AlN(0001), with three F for every four top Al atoms; HSE06//r2SCAN+rVV10 (remark: the slab has an unscreened polarization field; this level lies at the slab's back; a thin slab's edges, which may be those of its other face); vacuum-aligned conduction band minimum: -5.04 eV